DFT results

At the DFT (r2SCAN) level, SbTe [P-3m1] shows an intraband plasma frequency for b-axis polarisation of 0.51 eV, a Drude plasma frequency for E ∥ c of 0.28 eV and a mean in-plane plasma energy ħω_p from r²SCAN of 0.51 eV.